GGA-PBEsol run on Pb5SnSe6 (C2/m, monoclinic) finished: theoretical band gap = 0.00 eV
GGA-PBEsol run on Ta2SnO6 (C2/c), -3% biaxial strain in the (010) plane finished: hole mass (harmonic mean over directions) = 0.925 m_e, energy relative to the unstrained cell = 14.51 meV/atom, mean in-plane stress, positive in tension = -6.109 GPa
GGA-PBEsol run on Fe3Pt2PdNi6 (Pmm2, orthorhombic), at p = 5 GPa finished: net moment = 1.13 μB/atom
r2SCAN+rVV10 run on VAu5Ag2 (I4/mmm, tetragonal) finished: volume = 16.9 Å³/atom
PET-OMat-S (machine-learned potential) run on GdAg2In (Pm-3m, cubic) finished: transverse speed of sound in a polycrystal = 1.291 km/s, elastic Debye temperature = 153.5 K
GGA-PBEsol run on K3InH2F4 (C2/m, monoclinic) finished: volume = 17.8 Å³/atom
DFT-LDA run on PbSnS2 (Amm2, orthorhombic), fixed PbSnSe2 cell finished: theoretical smallest direct gap = 0.776 eV
DFT-LDA run on Ti5WCo4 (P4/mmm, tetragonal), at p = 2.5 GPa finished: theoretical band gap = 0.00 eV